compound & space group & case & theory & remark & result \\
\hline
CdCl₄Mn & - & isolated sheet, +3.6% equibiaxial in-plane strain & DFT-r2SCAN & - & electron affinity 3.91 eV \\
CdZnTe2 & P-4m2 & +1.6% uniaxial strain along [001], other dimensions held & HSE06@PBE & - & calculated band gap 1.37 eV \\
W2GeSi3 & P2/m & - & PET-OMat-S (machine-learned potential) & without LO-TO splitting & highest zone-center phonon frequency 406 cm-1 \\
GeHf₃O₈ & P2/m & - & MACE-MPA-0 (machine-learned potential) & - & shear modulus (Hill average) 98.89 GPa; Young's modulus (Hill average) 254.7 GPa; Poisson's ratio (Hill average) 0.288; longitudinal speed of sound in a polycrystal 6.240 km/s; transverse speed of sound in a polycrystal 3.408 km/s; elastic Debye temperature 494.7 K \\